Simulation summary

[HISS] oxygen vacancy in amorphous In–Ga–Zn–O (In:Ga:Zn = 1:1:2) (remark: a learned potential made the glass; not checked against measurements): std. dev. over samples of the long-range hopping barrier from the deepest site, charge +2 = 0.25 eV